DFT results

crystal	space group	system	theory	remark	result
L12 MnPt3	-	(111) surface	r²SCAN	on (111), with the saddle 0.65 eV below the gas	r²SCAN barrier height Eb for dissociative chemisorption of gaseous H2S 0.00 eV
PdAs2	Pa-3	(100) surface	r²SCAN	on (100), with the saddle 0.08 eV below the gas	r²SCAN barrier height Eb for dissociative chemisorption of gaseous H2S 0.00 eV
intermetallic NiIrSn	P63/mmc	(11-20) surface	r²SCAN	on (11−20), with the saddle 0.51 eV below the gas	r²SCAN barrier height Eb for dissociative chemisorption of gaseous H2S 0.00 eV
L12 Ni3Ge	-	(111) surface	the study of a molecule's splitting in DFT (r2SCAN, on a path from the gas that only a learned potential relaxed)	on (111)	r²SCAN barrier height Eb for dissociative chemisorption of gaseous H2S 0.00 eV
intermetallic Mg5RhPd5Bi	Pmmm	(001) surface	r²SCAN	on (001), next to Pd	r²SCAN barrier height Eb for dissociative chemisorption of gaseous H2S 0.07 eV; r2SCAN activation energy for dissociation of adsorbed H2S 0.29 eV; ETS for H2S dissociation in r2SCAN 0.07 eV
hafnium palladium arsenide Hf3Pd4As4	Pm	(100) surface	r²SCAN	on the first side of (100), with the saddle 1.05 eV below the gas	r²SCAN barrier height Eb for dissociative chemisorption of gaseous H2S 0.00 eV
Co3Ni	Pm-3m	(111) surface	the study of a molecule's splitting in DFT (r2SCAN, on a path from the gas that only a learned potential relaxed)	on (111)	r²SCAN barrier height Eb for dissociative chemisorption of gaseous H2S 0.00 eV
MnPd5Cd4	P2/m	(001) surface	r²SCAN	on the second side of (001), with the saddle 0.03 eV below the gas	r²SCAN barrier height Eb for dissociative chemisorption of gaseous H2S 0.00 eV
NiP	Pbca	(001) surface	r²SCAN	on (001), S next to Ni, H to P	r²SCAN barrier height Eb for dissociative chemisorption of gaseous H2S 0.01 eV; r2SCAN activation energy for dissociation of adsorbed H2S 0.43 eV; ETS for H2S dissociation in r2SCAN 0.01 eV; E_ads(dissociated H2S, adjacent fragments, r2SCAN) -0.58 eV
lanthanum nickel phosphide La3Ni8P8	P4/mmm	(001) surface	r²SCAN	on (001), nearest to P	r²SCAN barrier height Eb for dissociative chemisorption of gaseous H2S 0.33 eV; r2SCAN activation energy for dissociation of adsorbed H2S 0.44 eV; ETS for H2S dissociation in r2SCAN 0.33 eV
intermetallic Mg2Rh2PtBi	P4/nmm	(001) surface	r²SCAN	on (001), S nearest to Bi, H to Rh	r²SCAN barrier height Eb for dissociative chemisorption of gaseous H2S 0.76 eV; r2SCAN activation energy for dissociation of adsorbed H2S 0.89 eV; ETS for H2S dissociation in r2SCAN 0.76 eV
intermetallic BaMg9Pt2	I41/amd	(101) surface	r²SCAN	on the Mg side of (101), with the saddle 0.33 eV below the gas	r²SCAN barrier height Eb for dissociative chemisorption of gaseous H2S 0.00 eV
yttrium nickel phosphide YNi3P3	I4/mmm	(001) surface	r²SCAN	on (001), nearest to P	r²SCAN barrier height Eb for dissociative chemisorption of gaseous H2S 0.10 eV; r2SCAN activation energy for dissociation of adsorbed H2S 0.22 eV; ETS for H2S dissociation in r2SCAN 0.1 eV